With r²SCAN, we obtain for intermetallic CrPt3Cu2 in Cmmm, orthorhombic a V_zz at the Cr nucleus of -0.24 ×10²¹ V/m², a (V_xx − V_yy)/V_zz at the Cr site of 0.22, an absolute value of the nuclear quadrupole coupling constant of chromium of 0.873 MHz and a highest-frequency Cr NQR line of 0.440 MHz.
Calculations on Sc4P2Se in R-3m, rhombohedral with r²SCAN yield a V_zz at the P nucleus of 0.53 ×10²¹ V/m², a (V_xx − V_yy)/V_zz at the P site of 0.00, a V_zz at the Se nucleus of 2.40 ×10²¹ V/m² and a (V_xx − V_yy)/V_zz at the Se site of 0.00.
With r²SCAN, we obtain for MgPtAu2 in I-4m2 a V_zz at the Pt nucleus of 11.0 ×10²¹ V/m² and a (V_xx − V_yy)/V_zz at the Pt site of 0.00.
With r²SCAN, we obtain for mercury zinc sulfide (HgZnS2) in I-42d, tetragonal a V_zz at the Hg nucleus of 5.66 ×10²¹ V/m², a (V_xx − V_yy)/V_zz at the Hg site of 0.00, an absolute value of the nuclear quadrupole coupling constant of mercury of 53.0 MHz and a highest-frequency Hg NQR line of 26.5 MHz.
Calculations on EuAuAs in P63/mmc with r²SCAN yield a V_zz at the Eu nucleus of -0.41 ×10²¹ V/m², an absolute value of the nuclear quadrupole coupling constant of europium of 9.02 MHz, a highest-frequency Eu NQR line of 2.71 MHz, a V_zz at the Au nucleus of 39.1 ×10²¹ V/m² and a (V_xx − V_yy)/V_zz at the Au site of 0.00.
With r²SCAN, we obtain for intermetallic HfPdAu in P4/nmm, tetragonal a V_zz at the Hf nucleus of 0.64 ×10²¹ V/m², an absolute value of the nuclear quadrupole coupling constant of hafnium of 52.5 MHz and a highest-frequency Hf NQR line of 11.2 MHz.
Calculations on intermetallic Zr3AuAl3 in Cmcm, orthorhombic with r²SCAN yield a V_zz at the Au nucleus of -6.51 ×10²¹ V/m², a (V_xx − V_yy)/V_zz at the Au site of 0.29, an absolute value of the nuclear quadrupole coupling constant of gold of 86.1 MHz and a highest-frequency Au NQR line of 43.7 MHz.
With r²SCAN, we obtain for intermetallic Rh2AuZn8 in C2/m, monoclinic a V_zz at the Au nucleus of -10.0 ×10²¹ V/m², a (V_xx − V_yy)/V_zz at the Au site of 0.30, an absolute value of the nuclear quadrupole coupling constant of gold of 132 MHz and a highest-frequency Au NQR line of 67.1 MHz.
Calculations on intermetallic LaAuAl4 in Cmcm, orthorhombic with r²SCAN yield a V_zz at the Au nucleus of 2.90 ×10²¹ V/m² and a (V_xx − V_yy)/V_zz at the Au site of 0.27.
Calculations on intermetallic Ca3Au2 in R-3, rhombohedral with r²SCAN yield a V_zz at the Au nucleus of -11.4 ×10²¹ V/m², a (V_xx − V_yy)/V_zz at the Au site of 0.69, an absolute value of the nuclear quadrupole coupling constant of gold of 151 MHz and a highest-frequency Au NQR line of 81.1 MHz.
Calculations on intermetallic TaVCoPt in Pmmm, orthorhombic with r²SCAN yield a V_zz at the Ta nucleus of 4.23 ×10²¹ V/m², a (V_xx − V_yy)/V_zz at the Ta site of 0.24, an absolute value of the nuclear quadrupole coupling constant of tantalum of 324 MHz and a highest-frequency Ta NQR line of 69.1 MHz.
Calculations on BaAu2Ga3 in P6/mmm with r²SCAN yield a V_zz at the Au nucleus of -17.0 ×10²¹ V/m² and a (V_xx − V_yy)/V_zz at the Au site of 0.00.
With r²SCAN, we obtain for intermetallic Rh2AuZn3 in Cmmm, orthorhombic a V_zz at the Au nucleus of 24.0 ×10²¹ V/m², a (V_xx − V_yy)/V_zz at the Au site of 0.27, an absolute value of the nuclear quadrupole coupling constant of gold of 318 MHz and a highest-frequency Au NQR line of 161 MHz.
Calculations on Y3Mg3IrCuAg in P-6 with r²SCAN yield a V_zz at the Ir nucleus of 29.5 ×10²¹ V/m², a (V_xx − V_yy)/V_zz at the Ir site of 0.00, an absolute value of the nuclear quadrupole coupling constant of iridium of 582 MHz and a highest-frequency Ir NQR line of 291 MHz.
Calculations on Rh3Ir3Pt in R-3 with r²SCAN yield a V_zz at the Ir nucleus of -1.45 ×10²¹ V/m², a (V_xx − V_yy)/V_zz at the Ir site of 0.93, an absolute value of the nuclear quadrupole coupling constant of iridium of 28.5 MHz and a highest-frequency Ir NQR line of 16.2 MHz.
With r²SCAN, we obtain for intermetallic SrIrZnGa2 in P4/mmm, tetragonal a V_zz at the Ir nucleus of 0.83 ×10²¹ V/m² and a (V_xx − V_yy)/V_zz at the Ir site of 0.00.
Calculations on lithium iridium technetium oxide (Li4IrTcO6) in C2, monoclinic with r²SCAN yield a V_zz at the Ir nucleus of -26.7 ×10²¹ V/m², a (V_xx − V_yy)/V_zz at the Ir site of 0.22, an absolute value of the nuclear quadrupole coupling constant of iridium of 527 MHz and a highest-frequency Ir NQR line of 265 MHz.
Calculations on NbPt2Cu in P4/mmm with r²SCAN yield a V_zz at the Nb nucleus of -1.07 ×10²¹ V/m², an absolute value of the nuclear quadrupole coupling constant of niobium of 8.31 MHz, a highest-frequency Nb NQR line of 1.39 MHz, a V_zz at the Pt nucleus of 4.61 ×10²¹ V/m² and a (V_xx − V_yy)/V_zz at the Pt site of 0.00.
With r²SCAN, we obtain for intermetallic AuZn8Ga2 in C2/m, monoclinic a V_zz at the Au nucleus of 9.90 ×10²¹ V/m², a (V_xx − V_yy)/V_zz at the Au site of 0.34, an absolute value of the nuclear quadrupole coupling constant of gold of 131 MHz and a highest-frequency Au NQR line of 66.7 MHz.
Calculations on Sn2TeS in R-3m, rhombohedral with r2SCAN+rVV10 yield a V_zz at the Sn nucleus of -0.40 ×10²¹ V/m² and a (V_xx − V_yy)/V_zz at the Sn site of 0.00.
Calculations on strontium iridium oxide (Sr2Ir2O7) in Fd-3m, cubic with r²SCAN yield a V_zz at the Ir nucleus of -19.8 ×10²¹ V/m² and a (V_xx − V_yy)/V_zz at the Ir site of 0.00.
With r²SCAN, we obtain for La2PdPt2 in Immm a V_zz at the Pt nucleus of 38.2 ×10²¹ V/m² and a (V_xx − V_yy)/V_zz at the Pt site of 0.39.
With r2SCAN+rVV10, we obtain for AuAsTe4 in C2/m, monoclinic a V_zz at the Au nucleus of 2.17 ×10²¹ V/m², a (V_xx − V_yy)/V_zz at the Au site of 0.25, an absolute value of the nuclear quadrupole coupling constant of gold of 28.8 MHz and a highest-frequency Au NQR line of 14.5 MHz.
With r²SCAN, we obtain for intermetallic HfRhPtAl in I-4m2, tetragonal a V_zz at the Hf nucleus of -2.82 ×10²¹ V/m², an absolute value of the nuclear quadrupole coupling constant of hafnium of 230 MHz and a highest-frequency Hf NQR line of 49.2 MHz.